DFT results

PtAg intermetallic (space group Pmmn, No. 59)
functional: RPA@r²SCAN
remark: doubtful: it includes the strain energy of another functional's geometry
enthalpy of formation: -0.03 eV/atom

HgMn$_{2}$Zn$_{2}$STe$_{4}$ (space group P1, No. 1)
functional: PBEsol
enthalpy of formation: -0.22 eV/atom

TaSiP (space group P4/nmm, No. 129)
functional: r2SCAN
enthalpy of formation: -0.65 eV/atom

hafnium titanium phosphide HfTi$_{3}$P$_{2}$ (space group I4mm, No. 107)
functional: r2SCAN
enthalpy of formation: -1.17 eV/atom

Ag2CdGeSeTe3 (space group Ama2)
functional: PBEsol
enthalpy of formation: -0.13 eV/atom

calcium scandium manganese germanide CaScMn$_{2}$Ge$_{2}$ (space group P$\bar{3}$m1, No. 164)
functional: r²SCAN-L
remark: doubtful: it includes the strain energy of another functional's geometry
enthalpy of formation: -0.49 eV/atom

BaAuGa intermetallic (space group Pnma, No. 62)
functional: MS-PBEl
remark: doubtful: it includes the strain energy of another functional's geometry
enthalpy of formation: -0.62 eV/atom

ZrTaNbMoS$_{8}$ (space group Pmm2, No. 25)
functional: rVV10
enthalpy of formation: -1.15 eV/atom